r2SCAN predicts that marcasite CoS$_{2}$ has an interband imaginary permittivity ε″ at 3 eV of 12 and an interband imaginary permittivity ε″ at 5 eV of 6.0.

r2SCAN predicts that SrScIn2 (space group P4/mmm) has an interband imaginary permittivity ε″ at 3 eV of 10 and an interband imaginary permittivity ε″ at 5 eV of 6.4.

r2SCAN gives Rh$_{6}$SrGeSb$_{3}$ (space group P$\bar{6}$m2) an interband imaginary permittivity ε″ at 3 eV of 13 and an interband imaginary permittivity ε″ at 5 eV of 6.9.

r2SCAN gives ZnAg$_{12}$Mg$_{3}$ (space group P4/mmm) an interband imaginary permittivity ε″ at 0.5 eV of 27, an interband imaginary permittivity ε″ at 0.75 eV of 7.7, an interband imaginary permittivity ε″ at 1 eV of 3.4, an interband imaginary permittivity ε″ at 1.25 eV of 2.0, an interband imaginary permittivity ε″ at 1.5 eV of 1.3 and an interband imaginary permittivity ε″ at 2 eV of 0.76.

r2SCAN predicts that Zr$_{3}$C$_{2}$As (space group P6$_{3}$/mmc) has an interband imaginary permittivity ε″ at 0.5 eV of 16, an interband imaginary permittivity ε″ at 0.75 eV of 9.7, an interband imaginary permittivity ε″ at 1 eV of 11, an interband imaginary permittivity ε″ at 1.25 eV of 13, an interband imaginary permittivity ε″ at 1.5 eV of 17 and an interband imaginary permittivity ε″ at 2 eV of 27.

r2SCAN gives Ga$_{3}$Ca$_{4}$ (space group R$\bar{3}$m) an interband imaginary permittivity ε″ at 0.5 eV of 58, an interband imaginary permittivity ε″ at 0.75 eV of 36, an interband imaginary permittivity ε″ at 1 eV of 31, an interband imaginary permittivity ε″ at 1.25 eV of 37, an interband imaginary permittivity ε″ at 1.5 eV of 23 and an interband imaginary permittivity ε″ at 2 eV of 15.

r2SCAN gives Zr$_{2}$B (space group R3m) an interband imaginary permittivity ε″ at 0.5 eV of 70, an interband imaginary permittivity ε″ at 0.75 eV of 51, an interband imaginary permittivity ε″ at 1 eV of 49, an interband imaginary permittivity ε″ at 1.25 eV of 34, an interband imaginary permittivity ε″ at 1.5 eV of 27 and an interband imaginary permittivity ε″ at 2 eV of 19.

r2SCAN gives Sn$_{3}$Nb$_{12}$Ge (space group Pmmm) an interband imaginary permittivity ε″ at 0.5 eV of 85, an interband imaginary permittivity ε″ at 0.75 eV of 53, an interband imaginary permittivity ε″ at 1 eV of 36, an interband imaginary permittivity ε″ at 1.25 eV of 38, an interband imaginary permittivity ε″ at 1.5 eV of 35 and an interband imaginary permittivity ε″ at 2 eV of 25.

r2SCAN gives Al$_{3}$ZnAg$_{4}$ (space group I4/mmm) an interband imaginary permittivity ε″ at 3 eV of 8.4 and an interband imaginary permittivity ε″ at 5 eV of 3.1.

r2SCAN+rVV10 predicts that La$_{4}$PTe$_{2}$Se (space group P2/m) has an interband imaginary permittivity ε″ at 0.5 eV of 49, an interband imaginary permittivity ε″ at 0.75 eV of 22, an interband imaginary permittivity ε″ at 1 eV of 17, an interband imaginary permittivity ε″ at 1.25 eV of 6.3, an interband imaginary permittivity ε″ at 1.5 eV of 3.2 and an interband imaginary permittivity ε″ at 2 eV of 1.9.

r2SCAN+rVV10 predicts that Ta$_{2}$TiSe$_{6}$ (space group C2/m) has an interband imaginary permittivity ε″ at 3 eV of 3.4 and an interband imaginary permittivity ε″ at 5 eV of 9.5.

r2SCAN gives Ga$_{2}$Sr$_{3}$Ge$_{4}$ (space group C2/m) an interband imaginary permittivity ε″ at 3 eV of 17 and an interband imaginary permittivity ε″ at 5 eV of 7.7.

r2SCAN gives Sr4In2N (space group I41/amd) an interband imaginary permittivity ε″ at 3 eV of 9.1 and an interband imaginary permittivity ε″ at 5 eV of 4.3.

r2SCAN gives SrLaAg2Ge2 (space group P-3m1) an interband imaginary permittivity ε″ at 3 eV of 7.9 and an interband imaginary permittivity ε″ at 5 eV of 6.9.

r2SCAN gives Cu$_{2}$Ge (space group Pnma) an interband imaginary permittivity ε″ at 3 eV of 11 and an interband imaginary permittivity ε″ at 5 eV of 8.4.

r2SCAN predicts that NiAs-type CrTe (space group P6$_{3}$/mmc) has an interband imaginary permittivity ε″ at 3 eV of 4.3 and an interband imaginary permittivity ε″ at 5 eV of 7.2.